First-principles data

We ran r2SCAN on AgCe2LiO2Te2 (P-4m2, no. 115) and found that its computed Eg^SOC is 0.61 eV.